We ran PBEsol on InGa₃NP₂As (Pmm2) (-3% isotropic strain within the (001) plane) and found that its lowest optical phonon at the zone centre (negative if imaginary) is 67.93 cm⁻¹.
When TiV2C2N (C2) is calculated with HSE06, the density of states within about 0.4 eV of the Fermi level is 0.389 states/eV per atom and the energy of mixing from Ti3C2N and V3C2N in the Immm structure is 19.89 meV/atom.